Computed values

formula & symmetry & case & method & result \\
\hline
GeSiS4 & I-4 & holes & r2SCAN with spin–orbit coupling & Seebeck coefficient at 900 K and a carrier concentration of 1e+18 cm⁻³ 830 μV K⁻¹; Seebeck coefficient at 900 K and a carrier concentration of 1e+19 cm⁻³ 631 μV K⁻¹; Seebeck coefficient at 900 K and a carrier concentration of 1e+20 cm⁻³ 433 μV K⁻¹; Seebeck coefficient at 900 K and a carrier concentration of 1e+21 cm⁻³ 239 μV K⁻¹ \\
monoclinic GeTa2O6 & Cc, monoclinic & T = 600 K & r²SCAN & phonon frequency below which 50% of the heat is carried 50 cm^-1; phonon frequency below which 90% of the heat is carried 242 cm^-1 \\